SG4 predicts that KSeAsS (Cc) has a cell volume per atom of 32 Å³ per atom.
GGA-PBEsol gives Pb5SnTe6 (C2/m) (remark: doubtful) an effective mass of electrons of 0.12 m₀.
SevenNet-0 (machine-learned potential) predicts that In$_2$HgMgF$_{10}$ (P-1) has a shear modulus (VRH average) of 14.72 GPa, a polycrystalline Young's modulus (Hill) of 37.39 GPa, a polycrystalline Poisson's ratio ν (Hill average) of 0.270, an aggregate compressional wave velocity V$_P$ of 3.075 km s⁻¹, a shear sound speed (polycrystalline) of 1.725 km s⁻¹ and an elastic Debye temperature θ$_D$ of 229.4 K.
HSE gives ZnHgMg$_2$SeTe$_3$ (Cm) (remark: doubtful: it includes the strain energy of another functional's geometry) a mixing energy relative to Mg$_3$ZnSeTe$_3$ and Hg$_3$ZnSeTe$_3$ in the Cm structure of 16.26 meV atom⁻¹.
HSEsol gives NiPtPb2 (P-3m1) a lowest q = 0 optical phonon frequency ν$_{opt}$ (minus sign if imaginary) of 101.4 cm^-1.
GGA-PBEsol predicts that Hg$_3$S$_2$Se (C2/c) has a lowest q = 0 optical phonon frequency ν$_{opt}$ (minus sign if imaginary) of -38.35 cm^-1.
HSEsol predicts that PbAs2Te4 (R-3m) has a calculated bandgap of 0.7 eV.
r²SCAN gives NiLa$_2$Si (R3m) (on the lattice of La2NiGa) a room-temperature resistivity of 96 uOhm cm.
SevenNet-l3i5 (machine-learned potential) predicts that Al$_2$PtNi (P4/mmm) (remark: doubtful: it relaxed to a cell whose proportions differ from the given one's by over 8%) has a lowest q = 0 optical phonon frequency ν$_{opt}$ (minus sign if imaginary) of 17.42 cm^-1.
HSE predicts that ordered Mg0.5Zn0.5KF3 (Fm-3m) has an E$_{form}$ of -3.1 eV per atom.
MACE-MPA-0 (machine-learned potential) predicts that Fe$_2$RhRuSr$_2$Si$_4$ (C222) has a bulk modulus K of 79 GPa.
HSE gives Al2SeSTe (Cc) a lowest q = 0 optical phonon frequency ν$_{opt}$ (minus sign if imaginary) of 51.76 cm^-1.
PET-MAD-S 1.6 (machine-learned potential) gives WZrTaSi$_6$ (Fmm2) a bulk modulus K of 153 GPa.
GW (G₀W₀@PBE) predicts that GaAl2P3 (P3m1) has a calculated direct band gap of 2.886 eV.
HSE predicts that Ba$_2$Zn$_2$SiAl (P-6m2) has a density of states within about 0.2 eV of the Fermi energy of 0.422 states/eV per atom.
GGA-PBEsol gives InAg$_2$AlO$_4$ (P-3m1) a cell volume per atom of 13 Å³ per atom.
GGA-PBEsol predicts that CdAgLaP$_2$ (P3m1) has an E$_{form}$ of -0.7 eV per atom.
PBEsol+D3(BJ)-ATM gives NaAlAsH (P63mc) (at 3 GPa) (remark: without LO-TO splitting) a highest-frequency Γ mode without LO–TO splitting of 1686 cm^-1.
HSE gives Sr6TiO8 (Fm-3m) a calculated bandgap of 4.7 eV.
BEEF-vdW gives Co$_4$Si (I4/m) (remark: doubtful: it includes the strain energy of another functional's geometry) an E$_{form}$ of -0.2 eV per atom.
HSE predicts that Zn$_3$Pt$_2$Sc (P6/mmm) (remark: without LO-TO splitting) has a highest-frequency Γ mode without LO–TO splitting of 290 cm^-1.
HSE gives InBN2 (P-4m2) (-0.75% biaxial strain in the (110) plane) a calculated bandgap of 2.0 eV.
r²SCAN predicts that ordered Ba$_{0.5}$Sr$_{0.5}$Zn$_2$ (Imm2) has a room-temperature resistivity of 75 uOhm cm.
HSE predicts that Sn$_2$AgCa$_3$ (P4/mmm) has a density of states within about 0.2 eV of the Fermi energy of 0.370 states/eV per atom.
r²SCAN gives AuAg$_2$RbS$_2$ (C2/m) an a of 10.40 Å, a unit cell dimension b of 5.784 Å, a c-axis length of 5.681 Å, a theoretical density of 5.470 g/cc, a mean NN distance of 2.563 Å and a conventional unit cell angle β of 91.76 °.
r²SCAN predicts that ordered AlP$_{0.5}$Sb$_{0.5}$ (P-4m2) (+2% biaxial strain in the (110) plane, other dimensions held) has an E$_{strain}$ of 9.388 meV atom⁻¹ and an average in-plane stress (tensile positive) of 2.928 GPa.
GGA-PBEsol predicts that ordered HgS$_{0.5}$Se$_{0.5}$ (I-42d) has a bulk modulus K of 56 GPa.
AM05 predicts that Ti4GaGeN2 (P-6m2) has a calculated bandgap of 0.0 eV.
r²SCAN gives LaCa$_2$N$_2$ (C2/m) an a of 6.368 Å, a unit cell dimension b of 3.672 Å, a c-axis length of 9.769 Å, a theoretical density of 3.680 g/cc, a mean NN distance of 2.487 Å and an average nearest-neighbor distance around La (CN = 6) of 2.626 Å.
rev-vdW-DF2 predicts that TaNb$_4$CN$_4$ (P-6m2) has a density of states within about 0.2 eV of the Fermi energy of 0.323 states/eV per atom.
BEEF-vdW gives Zn$_3$MgS$_2$Se$_2$ (R3m) (-0.5% uniaxial strain along [0001]) a cell volume per atom of 23 Å³ per atom.
MACE-MPA-0 (machine-learned potential) gives platinum(II) sulfate (PtSO$_4$) (I-4) an elastic tensor component C$_{44}$ of 12.56 GPa, a polycrystalline Poisson's ratio ν (Hill average) of 0.243, an aggregate compressional wave velocity V$_P$ of 3.852 km s⁻¹, a shear sound speed (polycrystalline) of 2.245 km s⁻¹ and an elastic Debye temperature θ$_D$ of 311.2 K.